Task: estimate the r2SCAN+rVV10 result for monoclinic B1 Ga1 In1 P3 (No. 8).
Answer: volume 18.4 Å³ per atom